Crystal  Space group  Theory  Result
monoclinic Cd2LuSbO6  C2/m  PBEsol+D3  volume 12.5 Å³ per atom
tetragonal CsBe4As3  P4/mmm  DFT-r2SCAN  elastic Debye temperature 362.5 K